{"compound": "Pb7S4Se3", "space_group": "R-3m", "system": "R-3m order with 43% unlike pairs", "method": "SCAN", "remark": "doubtful: it includes the strain energy of another functional's geometry", "total energy minus that of the R3̄m configuration in which 29% of pairs are unlike [meV atom⁻¹]": -0.111}